Q: What does HSE06 give for RhNb4Ti4 [I4/mmm, #139] (remark: doubtful: it includes the strain energy of another functional's geometry)?
A: The formation energy is -0.19 eV per atom.